DFT results

Formula & Space group & Method & Result \\
\hline
SnGeSeS & No. 11 & hybrid DFT (HSE06) & computed minimum direct band gap 1.50 eV \\
SrAuSF & Cmme & AFQMC on the volume (with the RPA's size correction) & AFQMC equilibrium volume 19.66 Å3/atom; AFQMC volume correction -0.3 %; auxiliary-field QMC bulk modulus B 59 GPa \\
Sr2Al2O5 & No. 164 & DFT (r2SCAN) & formation energy from the elements -2.98 eV per atom \\
Ca8La4Ni3Ti6N18 & No. 139 & DFT (r2SCAN) & formation energy from the elements -1.43 eV per atom \\
Ge7S12F4 & P-4 & r2SCAN+rVV10 & formation energy from the elements -0.86 eV per atom \\
Mg3ScN3 & No. 51 & DFT (r2SCAN) & cell volume per atom 12.7 Å3/atom \\
Mg3VO4 & No. 13 & hybrid DFT (HSE06) & magnetic moment per atom 0.00 Bohr magnetons per atom \\
CuInAlTe4 & No. 4 & r2SCAN+rVV10 & magnetic moment per atom 0.00 Bohr magnetons per atom \\